Computed values

Q: What does DFT (LDA) give for LuAgSSe in R-3m?
A: The calculated E_gap is 1.35 eV.

Q: What does DFT (r2SCAN) give for PdAuIn2 in P4/mmm, #123 (on the lattice of PdNiIn2)?
A: The average nearest-neighbor distance is 2.745 angstrom and the average of the 8 shortest interatomic distances from the Au site is 2.809 angstrom.

Q: What does r2SCAN+D3(BJ) give for ordered Mg0.75Cd0.25O in Pmmm, #47 (+0.75% uniaxial strain along [100])?
A: The calculated smallest direct gap is 3.550 eV.

Task: estimate the DFT (PBEsol) result for CuSnP2 in I-42d, #122.
Answer: minimum optical phonon frequency ω_min at the Γ point (imaginary modes negative) 84.51 1/cm